First-principles data

GGA-PBEsol gives RaMgAsH (space group P3m1) a total (electronic + ionic) dielectric constant of 15.2.
GGA-PBEsol gives ZrPtPd₂ (space group P4/mmm) (remark: without LO-TO splitting) a highest optical phonon frequency at Γ of 198 cm⁻¹.
GGA-PBEsol gives CaNi2Si2N (space group I4/mmm) an average volume per atom of 13.5 Å3/atom.
HSE06 gives TiNi₅ (space group Cmmm) (-3% [001] uniaxial strain, lateral dimensions fixed) a calculated bandgap of 0.00 eV.